Simulation summary

Ca<sub>2</sub>CuZn<sub>2</sub>Sb<sub>3</sub> in No. 194, spin polarisation off by HSE06 hybrid DFT → enthalpy of formation -0.66 eV/atom
Gd6SnSb in Fm-3m by r2SCAN meta-GGA → enthalpy of formation -0.59 eV/atom
KLiTiF<sub>6</sub> in No. 129, spin polarisation off by r2SCAN+U → enthalpy of formation -3.49 eV/atom
half-Heusler HfIrAs in No. 216 by DFT (PBE) → enthalpy of formation -0.86 eV/atom